First-principles data

orthorhombic SrMgAu (001) surface (space group #62), film 4.5 angstroms in thickness by SevenNet-0 (machine-learned potential) => surface energy 0.40 J/m²
cubic YbSn3 (111) surface (space group #221), film 10.7 angstroms in thickness by r2SCAN+D3(BJ) (remark: doubtful: it includes the strain energy of another functional's geometry) => surface energy 0.69 J/m²
orthorhombic Ba2SnBi2 (001) surface (space group #71), film 15.3 angstroms in thickness by GGA-PBEsol => surface energy 0.68 J/m²
monoclinic Ga2AlP3 (010) surface (space group #9), film 11.6 angstroms in thickness by HSE06 hybrid DFT => surface energy 0.95 J/m²
trigonal KNaGe2As2 (11-20) surface (space group #156), film 5.7 angstroms in thickness by PET-OMAD-S (machine-learned potential) => surface energy 0.40 J/m²
BaSrAl2 (space group Cmcm), (100) surface, 9.0 Å film by MACE-MPA-0 (machine-learned potential) => surface energy 0.49 J/m²
tetragonal Pd4Cu5 (100) surface (space group #139), film 8.0 angstroms in thickness by SOGGA => surface energy 2.10 J/m²
tetragonal SrPt2Zn4 (001) surface (space group #136), film 10.3 angstroms in thickness by SevenNet-l3i5 (machine-learned potential) => surface energy 0.85 J/m²